When an In atom (bonded to 6 O at 2.12 to 2.30 Å) (the lower in coupling of 2 such) in amorphous In-Zn oxide (In:Zn = 2:1) (defect-free, quenched sample 8) is calculated with DFT (r2SCAN) (remark: such values missed their lab check, which had only other elements; a learned potential made the glass), the ¹¹⁵In NMR quadrupolar coupling parameter C_Q is 47 MHz and the EFG tensor asymmetry is 0.83.